DFT results

NiAu₄Cu₂ (I4/mmm) | HSE06 | electronic density of states near the Fermi level (within about 0.4 eV): 0.274 states/eV per atom
Mo₂CoNi₂Si₄ (101̄0) (P3̄m1), 6.5 Å film | r²SCAN | mean NN distance: 2.318 Å | z_max − z_min of the slab's atomic positions: 5.589 Å | minimum nearest-neighbour distance: 2.230 Å
Sc₉Ga₃O₂ (P3̄m1), Zn replacing Ga (site 2 of 2), 1 in 6 | PBEsol | energy of substitution: 0.74 eV
YNiSn (P31m), Al replacing Sn, 1 in 9 | r²SCAN | electronic density of states near the Fermi level (within about 0.4 eV): 0.464 states/eV per atom
AuGaS₂ (010) (Cc), 4.2 Å film | rev-vdW-DF2 (remark: doubtful: it includes the strain energy of another functional's geometry) | γ_surf: 0.13 J m-2
Hf₂In₅ (100) (P4/mbm), 10.2 Å film | WC (remark: doubtful: it includes the strain energy of another functional's geometry) | γ_surf: 1.28 J m-2
K₂ScRuO₆ (Fm3̄m), neutral O vacancy, 40-atom cell | PBEsol+DMFT | maximum PM-phase persistent d-shell moment: 1.205 μ_B | largest instantaneous d-shell moment m_inst: 1.960 μ_B
Mo₃VSe₈ (Imm2), neutral Se vacancy (site 4 of 4), 24-atom cell | r²SCAN+rVV10 | electronic density of states near the Fermi level (within about 0.4 eV): 0.229 states/eV per atom | spin polarization around the Fermi energy: -9.17 % | total spin magnetic moment of the cell: 1.792 μ_B | highest spin magnetic moment among all atomic sites: 1.235 μ_B
Ca4AuSnN2 (Amm2), (010) surface, 8.7 Å film | r²SCAN | mean NN distance: 2.420 Å | z_max − z_min of the slab's atomic positions: 7.337 Å | minimum nearest-neighbour distance: 2.179 Å
Ba₂SrAg (100) (Pnma), 8.5 Å film | HSE06 (remark: doubtful: it includes the strain energy of another functional's geometry) | γ_surf: 0.40 J m-2
Bi₂AsS (112̄0) (R3̄m), 8.0 Å film | PBEsol | electronic density of states near the Fermi level (within about 0.2 eV): 0.373 states/eV per atom
scheelite-type YVO₄, neutral vanadium-on-Y antisite, 24-atom cell | r²SCAN | total spin magnetic moment of the cell: 2 μ_B
Ta₅Ru₆Pt (C2/m) | LAK | electronic density of states near the Fermi level (within about 0.4 eV): 0.485 states/eV per atom
LaCu2F6 (C2/m), (110) surface, 3.7 Å film | r²SCAN | E_vac − E_VBM: 4.85 eV
Cs4Li4SeS3 (Cm) | WC (remark: doubtful: it includes the strain energy of another functional's geometry) | enthalpy of formation: -1.15 eV atom⁻¹
chalcopyrite CuGaS₂, Pt replacing Ga, 1 in 8 | mBEEF (remark: doubtful: the moment doesn't fit the electron count, so bands are partly filled on this k-mesh) | total spin magnetic moment of the cell: 1.593 μ_B | highest spin magnetic moment among all atomic sites: 0.521 μ_B